Formula, Case, Theory, Result
first transition state in the aqueous cleavage of the Si-F bond of Si(OH)3-F by acid hydrolysis with H3O⁺, "4 further explicit waters, etchant at 1 mol/L, associative path; at this point: Si-O forms", ωB97M-V/SMD//B3LYP-D4, Si-F Wiberg bond order (bond to the leaving group) 0.61; intrinsic atomic orbital charge on the central Si 2.00 e; intrinsic atomic orbital charge on the leaving F -0.60 e; Si-O Wiberg bond order (forming bond) 0.12
second transition state in the aqueous cleavage of the Si-F bond of Si(OH)3-F by water, "4 further explicit waters, in pure water, associative path; at this point: H transfer", ωB97M-V/SMD//B3LYP-D4, Si-F Wiberg bond order (bond to the leaving group) 0.49; intrinsic atomic orbital charge on the central Si 1.92 e; intrinsic atomic orbital charge on the leaving F -0.66 e